When an O atom (bonded to 2 In and 2 Zn; 4.00 Å from the defect) at interstitial H (charge +1; as a hydroxyl; nearest metals Ga at 2.5 Å, Zn at 2.5 Å, Zn at 2.5 Å, Zn at 2.6 Å and Ga at 3.0 Å) in a-InGaZnO₄ is calculated with HSE06 on r²SCAN geometries (remark: such values missed their lab check; a learned potential made the glass; the sign means little, as η is near 1), the ¹⁷O QCC (C_Q) is -2.36 MHz.